Simulation summary

Crystal & System & Theory & Remark & O K-edge absorption intensity at the top of peak 1 of 2 (as a cross section) [Mb] & Cross section at the 2nd of 2 maxima in the O K-edge NEXAFS [Mb] \\
\hline
amorphous indium gallium zinc oxide with an atomic ratio of In:Ga:Zn = 2:3:1 & O atom (neighbours Ga at 1.96 Å (which has 5 O), Zn at 2.06 Å (5 O), In at 2.11 Å (5 O), In at 2.32 Å (5 O); 2.42 Å from the defect) at an O vacancy (charge +2; the missing O was bonded to 2 In, 1 Ga and 1 Zn; nearest metals In at 2.1 Å, Ga at 2.2 Å, In at 2.3 Å, Zn at 2.6 Å and In at 3.2 Å), smeared by 1 eV, energy axis anchored to the peak position measured for ZnO & r²SCAN with a full core hole & not checked against measurements; a learned potential made the glass & 1.08 & 0.74 \\